Calculated properties

Q: What does r²SCAN+U give for CrSbO4 (space group No. 33)?
A: The maximum magnetic moment on an individual atom is 2.39 μ_B, the μ_0M is 0.00 T and the energy change from FM to the most stable non-FM ordering is -7 meV per magnetic atom.

Q: What does r²SCAN+U+rVV10 give for FeSnSe2O6 (space group No. 2)?
A: The maximum magnetic moment on an individual atom is 3.85 μ_B, the μ_0M is 0.00 T and the energy change from FM to the most stable non-FM ordering is -68 meV per magnetic atom.

Task: estimate the HSE06 result for GeTcO4 (space group No. 31).
Answer: formation enthalpy -1.62 eV/atom

Task: estimate the r²SCAN+U+rVV10 result for NiRuCl6 (space group No. 146).
Answer: rigidity modulus 13 GPa and tensile modulus 33 GPa

Q: What does r²SCAN give for a (2 1 3) slab of Sc3HfH8 (space group No. 139)?
A: The surface formation energy is 1.43 J/m2.

Task: estimate the r²SCAN result for Lu8Zr2V2Mo3Fe15 (space group No. 166).
Answer: formation enthalpy -0.05 eV/atom

Q: What does r²SCAN give for Sr2MoOS3 (space group No. 7)?
A: The atomic volume is 21.4 Å³/atom.

Task: estimate the r²SCAN result for zircon-type DyVO4 (remark: 4f moments left out).
Answer: magnetic moment per atom 0.00 μ_B/atom